First-principles data

Formula & Space group & Case & Theory & Remark & ¹¹B isotropic HFCC [MHz] & ¹¹B anisotropic hyperfine constant b (A∥ = a + 2b) [MHz] \\
\hline
h-BN & P63/mmc & Al on B's site next to N on B's site, at the measured lattice, charge +1, spin 1/2, about C1 symmetry, nucleus: B with 3 N at 1.43 to 1.47 Å, 2.48 Å from the atom with the most spin & hybrid DFT (HSE06) & in a test radical the isotropic part was over 25% off the all-electron value & -2.82 & -0.71 \\